crystal, case, functional, remark, initial-state Ti 2p binding-energy shift (relative to the mean line inside the electrode) [eV]
Ti3AlC(001)/a-HfO2/Ti3AlC(001) stack, "model's only Ti atom bonded to two Al, one C, one Hf and one O in the electrode in a stack", PBEsol on r2SCAN geometries, atoms' shifts narrowly missed their lab check; one small model of the interface; the stack's own moments are left out, -0.12